Calculated properties

| formula | system | method | remark | ΔE_ads relative to the clean surface (positive = weaker adsorption) [eV] |
|---|---|---|---|---|
| CH2CH2OH adsorbed on Rh(111) precovered with 1.3 hfac per nm² | 1.57 nm² cell, hfac: hexafluoroacetylacetonate | RPBE//rev-vdW-DF2 | the same calculation in rev-vdW-DF2 missed its lab check on clean surfaces; the clean surface's cell may differ in width | -0.22 |
| adsorbed MoO2Cl2 on Mo(110) with preadsorbed C2H5 at 3.6 per nm² | surface cell area 1.12 nm² | r2SCAN+rVV10//rev-vdW-DF2 | the same calculation in rev-vdW-DF2 missed its lab check on clean surfaces; the layer rearranges into a higher form than its reference, and a lower one may exist; it may split as it lands | 0.39 |
| CH3CH2I on the Ru(0001) surface at a p-cymene precoverage of 0.6 molecules nm⁻² | 1.59 nm² cell, cymene: p-cymene | r2SCAN+rVV10//rev-vdW-DF2 | the same calculation in rev-vdW-DF2 missed its lab check on clean surfaces; the clean surface's cell may differ in width | 0.12 |